Calculated properties

## hexagonal Ag2Eu2PAs (P-6m2), neutral P-on-As antisite defect, 24-atom cell
DFT (PBEsol) results
spin polarization near the Fermi level: 97.47 %
net spin magnetisation per cell: 55.98 μ_B
largest single-site spin moment (m_max): 6.576 μ_B

## monoclinic ZrAg2Rb2Se2Te2 (C2), neutral missing Rb atom, 36-atom cell, from the pure elements
r2SCAN-L results
remark: doubtful: it includes the strain energy of another functional's geometry
energy of formation: 2.95 eV

## InGa4As2Sb3 (R3m), Se substituting for Sb (site 3 of 3), 1 in 9
DFT (r2SCAN) results
mean density of states in a window of roughly ±0.4 eV centred on E_F: 0.145 states/eV per atom

## SrV3O8 (C2/m), (110) surface, 4.7 Å film
hybrid DFT (HSE06) results
remark: doubtful: it includes the strain energy of another functional's geometry
surface energy: 0.38 J m⁻²

## AgAlTe2 (I-42d), Cd substituting for Al, 1 in 8
r2SCAN+D3(BJ)+SOC results
remark: doubtful: it includes the strain energy of another functional's geometry
substitutional energy: 0.86 eV

## rhombohedral Cu2MgSe2(11-20) surface (R-3m), 7.8 Å film
DFT (r2SCAN) results
theoretical energy band gap: 1.19 eV

## tetragonal In4AuRh(101) surface (P4/mmm), 7.4 Å film
DFT (r2SCAN) results
surface energy: 0.80 J m⁻²

## tetragonal BiLa14Mg (P4/mmm), neutral missing La atom (site 3 of 5), 32-atom cell
HSE12 results
mean density of states in a window of roughly ±0.4 eV centred on E_F: 1.071 states/eV per atom

## RhPtCu4 (P4/mmm)
DFT (PBEsol) results
stiffness matrix element C33: 205.1 GPa
stiffness matrix element C44: 122.4 GPa
polycrystalline Poisson's ratio ν (Hill average): 0.354
polycrystalline longitudinal elastic wave velocity v_l: 4.830 km/s
transverse sound velocity v_t of the polycrystalline aggregate: 2.296 km/s
Debye characteristic temperature from elastic data: 332.2 K

## Hf3Ti4N7 (I4mm), Zr substituting for Ti (site 4 of 4), 25% Zr
DFT (PBEsol) results
mean density of states in a window of roughly ±0.4 eV centred on E_F: 0.357 states/eV per atom

## orthorhombic AlZn5Y6(010) surface (Cmmm), 15.0 Å film
DFT (r2SCAN) results
mean density of states in a window of roughly ±0.2 eV centred on E_F: 0.788 states/eV per atom

## CaZnP (C2/m), (110) surface, 7.4 Å film
AM05 results
remark: doubtful: it includes the strain energy of another functional's geometry
surface energy: 1.23 J m⁻²

## monoclinic Pb2SSe (Cm), As atom occupying a S lattice site (site 3 of 3), 16.7% As
DFT (r2SCAN) results
theoretical HOMO-LUMO gap: 0.000 eV

## La4AgZn2Al (C2/m)
DFT (r2SCAN) results
mean bond length at the Ag site for 8-fold coordination: 3.282 Å

## trigonal Al2Ta3ZrC2 (P3m1)
DFT (PBEsol) results
stiffness matrix element C33: 314.9 GPa
stiffness matrix element C44: 144.0 GPa
polycrystalline Poisson's ratio ν (Hill average): 0.228
polycrystalline longitudinal elastic wave velocity v_l: 5.908 km/s
transverse sound velocity v_t of the polycrystalline aggregate: 3.506 km/s
Debye characteristic temperature from elastic data: 471.6 K

## tetragonal RuCrNb2N2 (P4mm)
DFT (PBEsol) results
remark: without LO-TO splitting
highest-frequency Γ mode without LO–TO splitting: 607 cm⁻¹